DFT results

formula	system	method	remark	result
am-InGaZnO4	O atom (neighbours In at 2.05 Å (which has 5 O), In at 2.09 Å (6 O), In at 2.16 Å (6 O); 2.6 Å from the defect) at interstitial H (charge -1; as H on metal; nearest metals In at 1.7 Å, Ga at 2.4 Å, In at 2.6 Å, In at 3.1 Å and In at 3.2 Å)	HSE06 on r2SCAN geometries	such values missed their lab check; a learned potential made the glass; usually not the lowest form at this charge	quadrupole coupling C_Q of ¹⁷O 4.60 MHz; field-gradient asymmetry η 0.26
amorphous In-Zn oxide (In:Zn = 2:1)	O atom (bonded to 4 In at 2.14 to 2.28 Å) (the highest in coupling of 3 such), defect-free, quenched sample 1	r2SCAN	such values missed their lab check; a learned potential made the glass	quadrupole coupling C_Q of ¹⁷O 3.04 MHz; field-gradient asymmetry η 0.12
am-In2O3	O atom (bonded to 4 In at 2.09 to 2.31 Å) (the higher in coupling of 2 such), defect-free, quenched sample 3	HSE06 on r2SCAN geometries	such values missed their lab check; a learned potential made the glass	quadrupole coupling C_Q of ¹⁷O 3.04 MHz
amorphous 1:1:2 indium-gallium-zinc oxide	O atom (bonded to 2 In and 2 Zn; 3.18 Å from the defect) at interstitial H (charge -1; as H on metal; nearest metals Zn at 1.7 Å, Zn at 1.8 Å, Ga at 2.2 Å, Zn at 2.9 Å and Zn at 3.1 Å)	r2SCAN	such values missed their lab check; a learned potential made the glass; usually not the lowest form at this charge; includes a lasting rearrangement of the glass	quadrupole coupling C_Q of ¹⁷O 1.79 MHz; field-gradient asymmetry η 0.48
amorphous 2:2:1 indium-gallium-zinc oxide	O atom (bonded to 2 In and 1 Ga at 1.87 to 2.17 Å), defect-free, quenched sample 7	r2SCAN	such values missed their lab check; a learned potential made the glass	quadrupole coupling C_Q of ¹⁷O 5.54 MHz; field-gradient asymmetry η 0.57
amorphous 4:1:1 indium-gallium-zinc oxide	O atom (neighbours In at 2.17 Å (which has 6 O), In at 2.20 Å (6 O), In at 2.35 Å (6 O), In at 2.36 Å (5 O); 3.47 Å from the defect) at an O vacancy holding one H (charge -1; as H on metal; the missing O was bonded to 4 In; nearest metals In at 1.8 Å, In at 2.0 Å, In at 2.6 Å, In at 2.8 Å and In at 3.4 Å)	LAK on r2SCAN geometries	such values missed their lab check; a learned potential made the glass; it may ionize in a larger cell; metals trap two of the electrons, and in HSE06 such forms are almost never as stable as charge +1	quadrupole coupling C_Q of ¹⁷O 2.05 MHz; field-gradient asymmetry η 0.75
amorphous 5:1:6 indium-gallium-zinc oxide	O atom (bonded to 2 In and 2 Zn; 3.46 Å from the defect) at an O vacancy (charge 0; the missing O was bonded to 2 In and 2 Zn; nearest metals Zn at 1.7 Å, In at 1.8 Å, In at 2.0 Å, Zn at 2.4 Å and Zn at 3.1 Å)	LAK on r2SCAN geometries	such values missed their lab check; a learned potential made the glass	quadrupole coupling C_Q of ¹⁷O 2.55 MHz
amorphous 1:3:2 indium-gallium-zinc oxide	O atom (bonded to 1 Ga and 3 Zn at 1.90 to 2.02 Å), defect-free, quenched sample 3	LAK on r2SCAN geometries	such values missed their lab check; a learned potential made the glass	quadrupole coupling C_Q of ¹⁷O 2.90 MHz
amorphous In-Zn oxide (In:Zn = 5:1)	O atom (bonded to 5 In at 2.18 to 2.41 Å), defect-free, quenched sample 1	r2SCAN with semicore states	such values missed their lab check; a learned potential made the glass	quadrupole coupling C_Q of ¹⁷O 2.27 MHz
amorphous In-Ga-Zn oxide (In:Ga:Zn = 10:1:1)	O atom (bonded to 4 In; 3.26 Å from the defect) at an O vacancy (charge 0; the missing O was bonded to 4 In; nearest metals In at 1.9 Å, In at 2.1 Å, In at 2.3 Å, In at 2.3 Å and In at 3.4 Å)	LAK on r2SCAN geometries	such values missed their lab check; a learned potential made the glass	quadrupole coupling C_Q of ¹⁷O 1.46 MHz
amorphous In-Ga-Zn oxide (In:Ga:Zn = 2:1:2)	O atom (bonded to 1 Ga and 3 Zn at 1.84 to 2.04 Å), defect-free, quenched sample 3	HSE06 on r2SCAN geometries	such values missed their lab check; a learned potential made the glass; the sign means little, as η is near 1	quadrupole coupling C_Q of ¹⁷O -2.23 MHz
amorphous 1:4:1 indium-gallium-zinc oxide	O atom (bonded to 3 Ga; 3.97 Å from the defect) at an O vacancy (charge +2; the missing O was bonded to 3 Ga; nearest metals Ga at 1.8 Å, Ga at 2.1 Å, Ga at 2.3 Å, In at 2.8 Å and Ga at 3.3 Å)	HSE06 on r2SCAN geometries	such values missed their lab check; a learned potential made the glass; includes a lasting rearrangement of the glass	quadrupole coupling C_Q of ¹⁷O 5.48 MHz
am-Ga2O3	O atom (bonded to 3 Ga at 1.85 to 1.90 Å) (the higher in coupling of 2 such), defect-free, quenched sample 1	r2SCAN with semicore states	such values missed their lab check; a learned potential made the glass	quadrupole coupling C_Q of ¹⁷O 5.39 MHz
amorphous 3:1:2 indium-gallium-zinc oxide	O atom (bonded to 2 In, 1 Ga and 1 Zn; 2.67 Å from the defect) at an O vacancy holding two H (charge 0; as two H on metals; the missing O was bonded to 2 In and 1 Ga; nearest metals In at 1.8 Å, Ga at 2.1 Å, In at 2.4 Å, Ga at 3.1 Å and Zn at 3.4 Å)	LAK on r2SCAN geometries	such values missed their lab check; a learned potential made the glass; includes a lasting rearrangement of the glass	quadrupole coupling C_Q of ¹⁷O -2.12 MHz
amorphous oxide of Ga and Zn in the atomic ratio 2:1	O atom (bonded to 2 Ga and 1 Zn; 3.03 Å from the defect) at interstitial H (charge -1; as a hydroxyl; nearest metals Zn at 2.6 Å, Zn at 2.6 Å, Zn at 2.6 Å, Zn at 2.7 Å and Zn at 2.7 Å)	LAK on r2SCAN geometries	such values missed their lab check; a learned potential made the glass; metals trap two of the electrons, and in HSE06 such forms are almost never as stable as charge +1; includes a lasting rearrangement of the glass; the sign means little, as η is near 1	quadrupole coupling C_Q of ¹⁷O 3.44 MHz